{"formula": "GaGeSbTe4", "sg": "#119", "xc": "PBEsol", "formation enthalpy [eV per atom]": -0.03}
{"formula": "Na2NiO2F", "sg": "#164", "xc": "PBE+U", "formation enthalpy [eV per atom]": -1.85}
{"formula": "PrMn6Ge4Si2", "sg": "#191", "xc": "PBE", "formation enthalpy [eV per atom]": -0.27}
{"formula": "PdCo3", "sg": "#187", "xc": "rSCAN", "remark": "doubtful: it includes the strain energy of another functional's geometry", "formation enthalpy [eV per atom]": 0.06}
{"formula": "Pb8S3Se5", "sg": "#12", "xc": "r2SCAN", "formation enthalpy [eV per atom]": -0.68}
{"formula": "C15 ZrFe2", "sg": "Fd-3m", "xc": "r2SCAN", "formation enthalpy [eV per atom]": -0.21, "experimental value": "formation enthalpy = -75 kJ/mol"}
{"formula": "Ta2W3CN4", "sg": "P-6m2", "xc": "r2SCAN", "formation enthalpy [eV per atom]": -0.50}
{"formula": "Ge4SSe3", "sg": "#6", "xc": "rev-vdW-DF2", "formation enthalpy [eV per atom]": -0.28}